DFT results

Formula, Case, Theory, Remark, Result
SiH2(NMe2)2 adsorbed on α-quartz SiO2(0001) with 9.7 geminal silanols per nm², "coverage 0.70 per nm², intact", r2SCAN+rVV10, -, "adsorbate charge state from Bader charge analysis (net charge, electron gain negative) 0.11 e; adsorption-induced vacuum level shift -0.57 eV"
H atom adsorbed on Mo(321) at a Cl precoverage of 9.0 nm⁻², 1.11 nm² cell, rev-vdW-DF2, -, sum of net atomic Bader charges over the adsorbate -0.39 e; ΔWF on adsorption 0.01 eV; highest harmonic vibrational frequency of the adsorbate 1323 cm-1
CH3C(C)CH3 adsorbed on Ru(0001), -, rev-vdW-DF2, -, "sum of net atomic Bader charges over the adsorbate -0.49 e; adsorbate-induced work function change, one adsorbate per 1.02 nm² -0.55 eV; highest harmonic vibrational frequency of the adsorbate 2990 cm-1"
"AlMe2Cl adsorbed on hydroxylated monoclinic ZrO2(-111), with 4.5 bridging OH per nm²", "coverage 0.75 per nm², intact", r2SCAN+rVV10, "partly dissociated, with a bond stretched by over 18%; a bond of the surface opens", "adsorbate charge state from Bader charge analysis (net charge, electron gain negative) 0.13 e; adsorption-induced vacuum level shift 0.46 eV"
B atom adsorbed on the Rh(111) surface, -, rev-vdW-DF2, -, "sum of net atomic Bader charges over the adsorbate 0.32 e; adsorbate-induced work function change, one adsorbate per 1.01 nm² 0.07 eV; highest harmonic vibrational frequency of the adsorbate 553 cm-1"
AlCl2 adsorbed on the Al/Sc termination of Al3Sc(111), -, rev-vdW-DF2, -, "sum of net atomic Bader charges over the adsorbate -0.58 e; adsorbate-induced work function change, one adsorbate per 1.16 nm² 0.50 eV; highest harmonic vibrational frequency of the adsorbate 519 cm-1"
adsorbed SOCl2 on a fluorinated monoclinic HfO2 (-111) surface carrying 18.3 F atoms per nm², "coverage 0.76 per nm², intact", r2SCAN+rVV10, "the surface is metastable, as it has a lower form; a bond of the surface opens", "adsorbate charge state from Bader charge analysis (net charge, electron gain negative) 0.08 e; adsorption-induced vacuum level shift -0.74 eV"
pyridine adsorbed on bare RuO2(110), "coverage 0.85 per nm², intact", r2SCAN+rVV10, the slab's magnetism is unchecked; the slab's magnetism is probably much exaggerated, "adsorbate charge state from Bader charge analysis (net charge, electron gain negative) 0.18 e; adsorbate-induced work-function shift, Δφ -1.28 eV; absolute Hirshfeld spin moment of the adsorbate 0.01 μ_B"
WCl6 on the Si-terminated tetragonal WSi2(112) surface at an initial W coverage of 18.5 atoms/nm², 1.24 nm² cell, rev-vdW-DF2, an adsorbed state may be short-lived; it may split as it lands; the layer is metastable, sum of net atomic Bader charges over the adsorbate -1.55 e; ΔWF on adsorption 1.03 eV; highest harmonic vibrational frequency of the adsorbate 351 cm-1
"acetone adsorbed on bare Ge(100), with buckled dimers (p(2×2))", "coverage 0.78 per nm², intact", r2SCAN+rVV10, -, "adsorbate charge state from Bader charge analysis (net charge, electron gain negative) -0.78 e; adsorption-induced vacuum level shift -0.12 eV"
CH3C(CH)NC(CH3)O on Cu(111), -, rev-vdW-DF2, -, "sum of net atomic Bader charges over the adsorbate -0.82 e; adsorbate-induced work function change, one adsorbate per 0.9 nm² -1.13 eV; highest harmonic vibrational frequency of the adsorbate 3057 cm-1"
MoF2 on Si-terminated tetragonal MoSi2(112), -, rev-vdW-DF2, "the surface itself rearranges; some starts fell apart, so it may be short-lived", "sum of net atomic Bader charges over the adsorbate -1.35 e; adsorbate-induced work function change, one adsorbate per 1.24 nm² -0.11 eV; highest harmonic vibrational frequency of the adsorbate 498 cm-1"
Ta(CO)3 adsorbed on the (10-12) facet of TaSi2 with Si as the terminating layer, -, rev-vdW-DF2, -, "sum of net atomic Bader charges over the adsorbate 0.24 e; adsorbate-induced work function change, one adsorbate per 1.53 nm² 0.19 eV; highest harmonic vibrational frequency of the adsorbate 1978 cm-1"
SO2Cl2 adsorbed on hydroxylated α-Al2O3(0001) with 15.3 × 10¹⁴ bridging OH per cm², "coverage 0.73 per nm², intact", r2SCAN+rVV10, -, "adsorbate charge state from Bader charge analysis (net charge, electron gain negative) -0.01 e; adsorption-induced vacuum level shift -0.19 eV"
Co(CH3C(O)CHC(CH2)O)(acac) adsorbed on Si-terminated CoSi2(111), acac: acetylacetonate, rev-vdW-DF2, -, "sum of net atomic Bader charges over the adsorbate -2.25 e; adsorbate-induced work function change, one adsorbate per 1.49 nm² -1.40 eV; highest harmonic vibrational frequency of the adsorbate 3117 cm-1"
HfCl4 on InP(100) (2×2) with P dimers each bearing a single H, "coverage 0.72 per nm², intact", r2SCAN+rVV10, -, "adsorbate charge state from Bader charge analysis (net charge, electron gain negative) -0.24 e; adsorption-induced vacuum level shift 0.64 eV"
AlCl3 on Si(111) terminated by one CH3 group per surface Si atom, "coverage 0.87 per nm², intact", r2SCAN+rVV10, -, "adsorbate charge state from Bader charge analysis (net charge, electron gain negative) -0.02 e; adsorption-induced vacuum level shift 0.98 eV"
HCl adsorbed on Ir(111) precovered with 5.8 I per nm², 1.03 nm² cell, rev-vdW-DF2, -, sum of net atomic Bader charges over the adsorbate -0.12 e; ΔWF on adsorption 0.23 eV; highest harmonic vibrational frequency of the adsorbate 1964 cm-1
CH3C(CH2)N adsorbed on the Al-terminated θ-CuAl2(001) surface, -, rev-vdW-DF2, -, "sum of net atomic Bader charges over the adsorbate -1.69 e; adsorbate-induced work function change, one adsorbate per 1.46 nm² -0.30 eV; highest harmonic vibrational frequency of the adsorbate 3084 cm-1"
"Cl2 adsorbed on TiN(111), with a full layer of O in the places of the next N", "coverage 1.08 per nm², intact", r2SCAN+rVV10, "an idealized termination; at best metastable, as a reacted form is lower in r2SCAN+rVV10", "adsorbate charge state from Bader charge analysis (net charge, electron gain negative) 0.01 e; adsorbate-induced work-function shift, Δφ -0.03 eV"
"SiFCH3/C49-TiSi2(021) (Si-terminated, a < c < b)", -, rev-vdW-DF2, -, "sum of net atomic Bader charges over the adsorbate 0.09 e; adsorbate-induced work function change, one adsorbate per 1.36 nm² -0.21 eV; highest harmonic vibrational frequency of the adsorbate 3037 cm-1"
AlClI3 adsorbed on the Al/Ir termination of IrAl(110), -, rev-vdW-DF2, "a bond is so stretched that an adsorbate may be little more than its pieces; some starts fell apart, so it may be short-lived", "sum of net atomic Bader charges over the adsorbate 0.20 e; adsorbate-induced work function change, one adsorbate per 1.02 nm² -0.08 eV; highest harmonic vibrational frequency of the adsorbate 472 cm-1"
MoF6 on a distorted clean cubic TaN(100) surface, "coverage 0.65 per nm², intact", r2SCAN+rVV10, "the thin slab distorts; the surface is metastable, as it has a lower form; at best metastable, as a reacted form is lower in r2SCAN+rVV10", "adsorbate charge state from Bader charge analysis (net charge, electron gain negative) -1.90 e; adsorbate-induced work-function shift, Δφ 1.43 eV"